TaNbMo2C4 (space group Cm) | DFT-PBEsol | atomic volume 10.7 Å^3/atom
FePd6Zn5 (space group C2/m) | BEEF-vdW | net magnetic moment μ 0.28 μB/atom